rev-vdW-DF2 with HSE06 band edges run on bixbyite In2O3, hafnium-for-indium substitution, 24d site, coordinated by 6 O at 2.19 Å on average, elemental reservoirs (remark: not checked against measurements) finished: formation energy with the Fermi level at midgap = -6.64 eV, equilibrium charge state for a mid-gap Fermi level = 1 e
r2SCAN with HSE06 band edges run on w-InN, silicon-for-nitrogen substitution, Δμ_i = 0 for all elements, relative to the elemental phases (remark: an unsure finite-size correction; not checked against measurements) finished: formation energy with the Fermi level at midgap = 0.50 eV, equilibrium charge state for a mid-gap Fermi level = 4 e
r2SCAN+rVV10 with HSE06 band edges run on trigonal Te in P3121, No. 152, chlorine on a lattice site, Δμ_i = 0 for all elements, relative to the elemental phases (remark: an unsure finite-size correction; not checked against measurements) finished: formation energy with the Fermi level at midgap = -0.32 eV, equilibrium charge state for a mid-gap Fermi level = 1 e
r2SCAN with HSE06 band edges run on 4H-SiC in P63mc, O on C's site, on the 2b site with 4 Si neighbours at a mean 1.88 Å, with the pure elements as reservoirs (remark: not checked against measurements) finished: formation energy with the Fermi level at midgap = -1.33 eV, equilibrium charge state for a mid-gap Fermi level = 2 e
HSE06 run on 2H-MoS2 in P63/mmc, No. 194, tungsten-for-molybdenum substitution, Δμ_i = 0 for all elements, relative to the elemental phases (remark: a hybrid suits this metal reservoir poorly; not checked against measurements) finished: formation energy with the Fermi level at midgap = 0.16 eV, equilibrium charge state for a mid-gap Fermi level = 0.00 e, formation energy (charge 0, Fermi level at VBM) = 0.16 eV
rev-vdW-DF2 with HSE06 band edges run on monoclinic As2Se3 in C2/m, No. 12, nitrogen-for-selenium substitution, 4i Wyckoff site, 3 As neighbours, mean distance 2.59 Å, chemical potentials set to the elemental phases (remark: not checked against measurements) finished: formation energy with the Fermi level at midgap = 1.93 eV, equilibrium charge state for a mid-gap Fermi level = -1 e
r2SCAN with HSE06 band edges run on C-type Y2O3, arsenic interstitial, Δμ_i = 0 for all elements, relative to the elemental phases (remark: a lower state may be missing; not checked against measurements) finished: formation energy with the Fermi level at midgap = 4.46 eV, equilibrium charge state for a mid-gap Fermi level = 1 e
rev-vdW-DF2 with HSE06 band edges run on ferroelectric LiTaO3 in R3c, interstitial B, with the pure elements as reservoirs (remark: a lower state may be missing; not checked against measurements) finished: formation energy with the Fermi level at midgap = -2.43 eV, equilibrium charge state for a mid-gap Fermi level = 3 e
rev-vdW-DF2 with HSE06 band edges run on 3C-GaP, cobalt-for-gallium substitution, Δμ_i = 0 for all elements, relative to the elemental phases (remark: not checked against measurements) finished: formation energy with the Fermi level at midgap = 1.23 eV, equilibrium charge state for a mid-gap Fermi level = -1 e
HSE06 run on ZrO2 in Pca21, Be on Zr's site, with the pure elements as reservoirs (remark: a hybrid suits this metal reservoir poorly; not checked against measurements) finished: formation energy with the Fermi level at midgap = 5.68 eV, equilibrium charge state for a mid-gap Fermi level = -2 e, formation energy (charge 0, Fermi level at VBM) = 8.00 eV, formation energy (charge -2, Fermi level at VBM) = 11.21 eV
HSE06 run on anatase TiO2 in I41/amd, Cl on O's site, with the pure elements as reservoirs (remark: not checked against measurements) finished: formation energy with the Fermi level at midgap = 1.95 eV, equilibrium charge state for a mid-gap Fermi level = 1 e, formation energy (charge +1, Fermi level at VBM) = 0.11 eV
rev-vdW-DF2 with HSE06 band edges run on c-BP, tin-for-phosphorus substitution, Δμ_i = 0 for all elements, relative to the elemental phases (remark: not checked against measurements) finished: formation energy with the Fermi level at midgap = 3.54 eV, equilibrium charge state for a mid-gap Fermi level = -1 e
rev-vdW-DF2 with HSE06 band edges run on cristobalite-like GeSe2 in I-42d, No. 122, zirconium-for-germanium substitution, Δμ_i = 0 for all elements, relative to the elemental phases (remark: not checked against measurements) finished: formation energy with the Fermi level at midgap = -1.99 eV, equilibrium charge state for a mid-gap Fermi level = 0.00 e
rev-vdW-DF2 with HSE06 band edges run on normal spinel Al2MgO4, sodium interstitial, Δμ_i = 0 for all elements, relative to the elemental phases (remark: a lower state may be missing; not checked against measurements) finished: formation energy with the Fermi level at midgap = 2.44 eV, equilibrium charge state for a mid-gap Fermi level = 1 e
r2SCAN+rVV10 with HSE06 band edges run on zinc blende InAs in F-43m, No. 216, tungsten interstitial, Δμ_i = 0 for all elements, relative to the elemental phases (remark: a lower state may be missing; not checked against measurements) finished: formation energy with the Fermi level at midgap = 4.49 eV, equilibrium charge state for a mid-gap Fermi level = 3 e
HSE06 run on tetragonal TiPbO3 in P4mm, No. 99, zirconium-for-lead substitution, Δμ_i = 0 for all elements, relative to the elemental phases (remark: a hybrid suits this metal reservoir poorly; not checked against measurements) finished: formation energy with the Fermi level at midgap = -5.62 eV, equilibrium charge state for a mid-gap Fermi level = 2 e, formation energy (charge +2, Fermi level at VBM) = -8.77 eV, formation energy (charge +1, Fermi level at VBM) = -6.06 eV
r2SCAN with HSE06 band edges run on rhombohedral TiBaO3, carbon-for-titanium substitution, Δμ_i = 0 for all elements, relative to the elemental phases (remark: not checked against measurements) finished: formation energy with the Fermi level at midgap = 7.04 eV, equilibrium charge state for a mid-gap Fermi level = 0.00 e
HSE06 run on argutite (GeO2), bromine-for-oxygen substitution, Δμ_i = 0 for all elements, relative to the elemental phases (remark: not checked against measurements) finished: formation energy with the Fermi level at midgap = 6.41 eV, equilibrium charge state for a mid-gap Fermi level = 1 e, formation energy (charge +1, Fermi level at VBM) = 4.51 eV